First-principles data

Si(111) with a monolayer of H (one on each outermost Si atom), etch step (*Si)GeH2F → *SiF + GeH2(g) (GeH2 leaving), 1.15 nm² surface cell
functional: r2SCAN+rVV10
remark: this method missed its lab check on barriers; the products lie above the transition state; the saddle covers only part of the step
energy barrier: 1.46 eV
overall Ea (max. rise from any state to a later one, incl. desorption): 1.66 eV

amorphous SiO₂ with 4.1×10¹⁴ OH/cm², reaction Ru(C6H6)(chd) → Ru(C6H6)* + chd (with further changes of bonds; Ru(C6H6)(chd) = (benzene)(1,3-cyclohexadiene)ruthenium), 1.45 nm² supercell
functional: r2SCAN+rVV10
remark: this method missed its lab check on barriers; a lower path may exist; one patch of a glass that a learned potential made; other bonds change too; the products lie above the transition state; the slab has a lower form
ETS − EIS, with the adsorbed state as initial state (IS): 1.69 eV
ΔETS (vs. separated reactants): 0.61 eV

clean TiN (100) facet, reaction GaMe3 → GaMe2* + Me* (GaMe3 = trimethylgallium), 1.16 nm² supercell
functional: r2SCAN+rVV10
remark: this method missed its lab check on barriers; the saddle may be that of another motion
ETS − EIS, with the adsorbed state as initial state (IS): 1.38 eV
ΔETS (vs. separated reactants): -0.20 eV

otherwise H-covered 4H-SiC(000-1) with bilayer steps, reaction F* + H* → HF(g) (recombinative desorption) at an atom of a step's edge and the lower terrace's nearest (Si-F and C-H), 2.62 nm² cell
functional: rev-vdW-DF2//r2SCAN+rVV10
remark: r2SCAN+rVV10 missed its lab check on barriers; a state with two lone dangling bonds may have a lower, spin-polarized form; the saddle may be that of another motion
activation barrier: 4.57 eV
reverse activation energy from the adsorbed products: 0.04 eV
effective energy barrier including the desorption step (largest climb from any state to any later state): 4.88 eV

amorphous MoO3 with 4.1 OH per nm² (a model of molybdenum's native oxide), reaction O-H* + MoF6 → O-MoF5* + HF, 1.46 nm² cell
functional: HSE06-D3(BJ)//r2SCAN+rVV10
remark: r2SCAN+rVV10 missed its lab check on barriers; a higher saddle may lie on the way; an unconfirmed saddle; one patch of a glass that a learned potential made
ETS − EIS, with the adsorbed state as initial state (IS): 0.81 eV
ΔETS (vs. separated reactants): 0.78 eV

amorphous Al2O3 with 7.2 OH per nm², reaction CH3S* + H* → MeSH at a full inhibitor layer of methanethiol (bound by MeSH + OH* → CH3S* + H2O; 4.5 per nm²), 1.11 nm² cell
functional: HSE06-D3(BJ)//r2SCAN+rVV10
remark: r2SCAN+rVV10 missed its lab check on layers' densities and losses; an unconfirmed saddle; one patch of a glass that a learned potential made; the slab has a lower form
activation energy: 0.97 eV

amorphous Ta₂O₅ with 4.7×10¹⁴ OH/cm², reaction Hacac → acac* + H* (by O-H scission; Hacac = acetylacetone (enol)), 1.27 nm² supercell
functional: HSE06-D3(BJ)//r2SCAN+rVV10
remark: r2SCAN+rVV10 missed its lab check on barriers; one patch of a glass that a learned potential made; the slab has a lower form
ETS − EIS, with the adsorbed state as initial state (IS): 0.40 eV
ΔETS (vs. separated reactants): -1.06 eV

clean Ge-terminated Si(001)-(2×1), reaction Te (adatom) + Ge (top layer) → Te (top layer) + Ge (adatom) (an adatom's exchange into the top layer), 2.36 nm² surface cell
functional: RPBE//r2SCAN+rVV10
remark: not checked against measurements
activation barrier: 0.92 eV
activation energy for the back reaction: 1.22 eV
overall kinetic barrier (largest cumulative energy climb between any state and a later one): 0.93 eV

otherwise uncovered germanium (001) surface with 2×1 periodicity, reaction Cl* + H* → HCl(g) (recombinative desorption) at the two atoms of one dimer (Ge-Cl and Si-H), 2.56 nm² surface cell
functional: r2SCAN+rVV10
remark: this method missed its lab check on barriers; the saddle may be that of another motion
activation barrier: 2.11 eV
barrier for the back reaction out of an intermediate: 1.23 eV
effective energy barrier including the desorption step (largest climb from any state to any later state): 2.30 eV

clean Si(001)-2×1 with one Sb atom at the nearest top-layer site of the same type, not bonded to the site, reaction AsH3(g) → AsH2* + H* (dissociative adsorption) at the two atoms of one dimer (bare Si and bare Si), 2.36 nm² surface cell
functional: r2SCAN+rVV10
remark: this method missed its lab check on barriers
surface reaction barrier from the adsorbed reactant, E_act: 0.54 eV
relative energy of the transition state (zero = separated reactants): -0.40 eV
activation energy for the back reaction: 2.17 eV

hydrogenated amorphous silicon nitride (a-SiN:H, 20 at.% H, Si₄₄N₆₂H₂₆ supercell), reaction Si-N + H2O → Si-OH + H-N of one molecule with one Si-N bond, for the bond with the lowest-lying transition state identified
functional: r2SCAN+rVV10
remark: barely checked against measurements; the glass is a bond-switching model; probably about 0.2 eV too low, to judge by coupled cluster on molecules
reaction barrier measured from the molecule's most stable state beside the bond: 0.65 eV

amorphous WO3 with 4.1 OH per nm² (a model of tungsten's native oxide), reaction O-H* + HfI4 → O-HfI3* + HI, 1.46 nm² cell
functional: rev-vdW-DF2//r2SCAN+rVV10
remark: r2SCAN+rVV10 missed its lab check on barriers; one patch of a glass that a learned potential made
ETS − EIS, with the adsorbed state as initial state (IS): 0.59 eV
ΔETS (vs. separated reactants): -0.48 eV